First-principles data

| Compound | Symmetry | Functional | ρ_calc [g/cm³] | Decomposition energy ΔE_d (compound minus competing phases) [meV atom⁻¹] |
|---|---|---|---|---|
| Rb2NaCeF6 | Fm-3m | r²SCAN+U | 4.02 | 42 |